Q: What does rev-vdW-DF2 give for Bi4TeS2 [R-3m]?
A: The calculated band gap Eg is 0.0 eV.

Q: What does PBEsol give for PbLaLuS4 [Pnma]?
A: The cell volume per atom is 24 Å3/atom.

Q: What does r2SCAN give for CaCu2Al2 [I4/mmm]?
A: The cell volume per atom is 18 Å3/atom.

Task: estimate the r2SCAN result for Re2BeAl [P4mm].
Answer: theoretical density 13.04 g cm⁻³, E_compound − E_competing phases 87 meV per atom, cohesive energy per atom 5.89 eV/atom and Fermi-level density of states 0.33 per eV per atom

Task: estimate the phonons alone in r2SCAN, at 300 K result for Th2Ge [I4/mcm].
Answer: r2SCAN electron mean free path at 300 K 8.5 nm

When ThN (Fm-3m) is measured, the density is 11.9 g/cm³ and the cohesive energy is 7.39 eV per atom (heats of formation).
Q: What does PBE give for NaCl-type ThN?
A: The theoretical density is 11.80 g cm⁻³, the E_compound − E_competing phases is -156 meV per atom, the cohesive energy per atom is 7.33 eV/atom and the Fermi-level density of states is 0.54 per eV per atom.

Task: estimate the r2SCAN result for NaCa [Pm-3m].
Answer: energy width of the hyperbolic regime 0.00 eV and lowest of the three principal plasma energies 5.43 eV

Q: What does r2SCAN+rVV10 give for InBF4 [I41/amd]?
A: The enthalpy of formation is -2.7 eV/atom.

Q: What does r2SCAN give for AgO2 [Pnnm]?
A: The enthalpy of formation is 0.0 eV/atom.

Task: estimate the r2SCAN result for antiperovskite Y3InC.
Answer: energy width of the hyperbolic regime 0.00 eV, chroma in the L*a*b* color space 9, lightness index L* 72, CIELAB a* 4, b* -8 and solar absorptance of a flat surface 55 %

Task: estimate the r2SCAN+rVV10 result for Ag2FeGaTe4 [P-4m2].
Answer: electron density-of-states effective mass 1.59 mₑ, m*e along the lightest axis 1.03 mₑ, maximum directional electron effective mass 2.45 mₑ, splitting between the lowest and next conduction bands at the conduction band minimum 0.23 eV, hole density-of-states effective mass 1.22 mₑ and hole effective mass in the lightest direction 0.42 mₑ

Task: estimate the r2SCAN+rVV10 result for NaOsAlH6 [F-43m].
Answer: calculated band gap Eg 0.6 eV

Task: estimate the r2SCAN result for LuReSi [Pnma].
Answer: cell volume per atom 17 Å3/atom

Q: What does HSE06 give for Sc2(CN2)3 [C2/m]?
A: The calculated band gap Eg is 4.0 eV.

Task: estimate the HSE06 result for Li3Ge4Cl11 [P-1].
Answer: calculated direct band gap 3.57 eV

Task: estimate the r2SCAN+rVV10 result for NaSrAs [P-62m].
Answer: net spin moment 0.0 Bohr magnetons per atom